{"compound": "NaGeN(11-23)", "space_group": "R3m", "method": "r2SCAN+rVV10", "remark": "may be polar", "surface formation energy [J m⁻²]": 1.08}
{"compound": "CuCdAuSiTe4", "space_group": "Pc", "method": "HSE06+D3", "calculated minimum direct band gap [eV]": 1.29, "ρ [g/cm³]": 6.78, "signed distance to the hull of all other phases (positive above) [meV per atom]": 29}
{"compound": "defect chalcopyrite ZnGa2Te4", "method": "HSE06", "calculated minimum direct band gap [eV]": 1.99, "experiment": "band gap = 1.35 eV (defect chalcopyrite, 298 K)"}
{"compound": "Ni(ClO4)2", "space_group": "Pa-3", "method": "r2SCAN+U", "ΔEf [eV/atom]": -0.23}
{"compound": "TiVO3", "space_group": "R-3", "system": "gap: own, wavelength: 589, thickness: 500", "method": "r2SCAN+U with independent particles and r2SCAN+U's gap", "variation of the optical absorption onset with polarisation [eV]": 0.00, "α at λ = 589 nm [per μm]": 33.01, "photovoltaic efficiency limit for an absorber thickness of 500 nm [%]": 23.5, "electronic contribution to the relative permittivity at the independent-particle level": 9.43}
{"compound": "CsMgF3", "space_group": "P6_3/mmc", "method": "HSE06", "calculated energy band gap [eV]": 9.04}
{"compound": "Co2Ni", "space_group": "I4/mmm", "method": "r2SCAN", "total magnetic moment per atom [Bohr magnetons per atom]": 1.48}
{"compound": "BaSr3Be4Si4", "space_group": "P-3m1", "system": "(11-28) surface", "method": "r2SCAN", "WF [eV]": 3.14}
{"compound": "GaAlTe5", "space_group": "I-4", "method": "r2SCAN+rVV10", "ΔEf [eV/atom]": -0.34}
{"compound": "LiGaSiSe4", "space_group": "I-4", "method": "r2SCAN+rVV10", "cell volume per atom [Å³/atom]": 23.7}
{"compound": "α-GeTe", "space_group": "R3m", "method": "r2SCAN+D4", "ρ [g/cm³]": 5.94, "signed distance to the hull of all other phases (positive above) [meV per atom]": 20, "experiment": "density = 6.19 g/cm³ (rhombohedral)"}
{"compound": "Y4Al4O11", "space_group": "P1", "method": "r2SCAN", "total magnetic moment per atom [Bohr magnetons per atom]": 0.00}
{"compound": "GaO", "space_group": "P4_2/m", "method": "r2SCAN", "modulus of elasticity in shear [GPa]": 31, "Young's modulus [GPa]": 83}
{"compound": "Mg3PN", "space_group": "Pm-3m", "method": "HSE06", "calculated energy band gap [eV]": 2.50}
{"compound": "BaAu", "space_group": "Cmcm", "system": "(101) surface", "method": "r2SCAN", "surface formation energy [J m⁻²]": 0.48}
{"compound": "ZnBe3Te4", "space_group": "I-42m", "method": "r2SCAN+rVV10", "ΔEf [eV/atom]": -0.47}
{"compound": "GaHfMo3O8", "space_group": "P6_3mc", "method": "r2SCAN+U", "largest atomic magnetic moment [μ_B]": 1.61, "μ_0M_s [T]": 0.00}
{"compound": "LiYB4", "space_group": "Cmmm", "method": "r2SCAN", "ΔEf [eV/atom]": -0.45}
{"compound": "Li2NiGa3", "space_group": "P-3m1", "method": "r2SCAN", "ΔEf [eV/atom]": -0.29}
{"compound": "ullmannite-type IrSbSe", "method": "r2SCAN", "incompressibility [GPa]": 142}
{"compound": "CdBeSe2(110)", "space_group": "I-42d", "method": "r2SCAN", "surface formation energy [J m⁻²]": 0.43}
{"compound": "WOF4(120)", "space_group": "I4", "method": "r2SCAN", "surface formation energy [J m⁻²]": 0.06}
{"compound": "In4S3", "space_group": "Pnnm", "method": "r2SCAN", "calculated energy band gap [eV]": 0.87}
{"compound": "Zn5SeS4", "space_group": "I-4m2", "method": "HSE06", "calculated energy band gap [eV]": 2.96}
{"compound": "KNaSb2Se4(010)", "space_group": "P-1", "method": "r2SCAN+rVV10", "surface formation energy [J m⁻²]": 0.20}
{"compound": "epsilon-Bi2O3(110)", "space_group": "Pccn", "method": "r2SCAN", "ionization potential (IP) [eV]": 5.29}
{"compound": "As2TeO8(100)", "space_group": "P2_1/c", "method": "r2SCAN", "ionization potential (IP) [eV]": 9.57}
{"compound": "W2CuGa2Al3", "space_group": "P-4m2", "method": "revTPSS", "total magnetic moment per atom [Bohr magnetons per atom]": 0.00}
{"compound": "Bi3Se4", "space_group": "R-3m", "method": "r2SCAN", "charge-current spin polarization Pj (majority spin positive) [%]": 0.00, "minimum plasma energy ħω_p over all directions [eV]": 2.18, "largest principal plasma frequency [eV]": 3.67, "product of bulk resistivity and electron mean free path [10⁻¹⁶ Ω m²]": 28.3, "ρλ along the best axis [10⁻¹⁶ Ω m²]": 23.8, "(ρλ)_max (worst axis) [10⁻¹⁶ Ω m²]": 45.8}
{"compound": "CsHgSb", "space_group": "I4/mmm", "method": "the Bethe-Salpeter equation (on r2SCAN's bands)", "S1 exciton binding energy (BSE) [eV]": 0.615, "offset above S1 of the lowest singlet exciton that is not optically dark [meV]": 615, "E(S1) − E(T1) [meV]": 34.7}
{"compound": "Rb2Si4O9", "space_group": "C2/m", "method": "r2SCAN", "signed distance to the hull of all other phases (positive above) [meV per atom]": 20}
{"compound": "Sc4NbV3Ir8Sb8", "space_group": "P-4", "method": "r2SCAN", "ΔEf [eV/atom]": -0.83}